r2SCAN predicts that Nb4Mo3Co2 (space group P-3m1) has a calculated Eg of 0.00 eV. PBEsol gives TiCu2Al5 (space group I4/mmm) (remark: without LO-TO splitting) a highest Γ-point phonon frequency of 337 1/cm. r2SCAN gives ScInTe2 (space group P-3m1) a density of electronic states g(E) within roughly 0.2 eV on either side of the Fermi level of 0.118 states/eV per atom, a modulus of rigidity (Hill average) of 19.01 GPa, an E_VRH of 47.99 GPa, a C11 of 58.47 GPa, a C12 of 20.11 GPa and a C13 of 21.16 GPa. HSE12 gives IrNiAg3Pt2 (space group Cm) a net spin moment of 0.35 μ_B/atom. PBEsol+DMFT predicts that CaFeSb2O6 (space group R3) has a calculated Eg of 1.66 eV. HSE06 gives CoIn (space group Pm-3m) a net spin moment of 0.92 μ_B/atom. PBEsol+DMFT gives SrCu2O3 (space group Cmmm) (sheared by +1.2% between the [001] and [010] axes) a calculated Eg of 1.22 eV. PBEsol predicts that CaScMn2Ge2 (space group P-3m1) (spin-parallel state) has a cell volume per atom of 18.4 Å³ per atom.